DFT results

## bare tetragonal SrTiO3(001), TiO2-ended, etch step CHF3(g) → CHF2 (on 1 O and 1 Ti) + F (on 1 Ti) (CHF3 breaking its C-F bond), 1.21 nm² cell
r2SCAN+rVV10 results
F-C separation at the saddle point (bond broken in the reaction): 2.14 angstrom
ν_imag of the transition state (lower bound): 347 cm-1